revPBE predicts that Fe4AsP (space group P4mm) (remark: not the ground state) has a mean density of states in a window of roughly ±0.4 eV centred on E_F of 0.914 states/eV per atom, a degree of spin polarisation around E_F of -60.54 % and a largest local magnetic moment (spin contribution) of 2.507 Bohr magnetons. rVV10 gives Mo4Se3Te5 (space group Pm) an a of 6.264 Å, a lattice parameter b of 3.468 Å and a unit-cell edge length c of 13.69 Å. GGA-PBEsol predicts that the PbMgSe2 (11-20) surface (space group R-3m) (t_film = 6.1 Å) has an electron affinity (EA) of 4.22 eV. GGA-PBE predicts that TaNbTiVSe8 (space group P-1) has a mean density of states in a window of roughly ±0.4 eV centred on E_F of 0.555 states/eV per atom, a degree of spin polarisation around E_F of 31.35 % and a largest local magnetic moment (spin contribution) of 1.457 Bohr magnetons.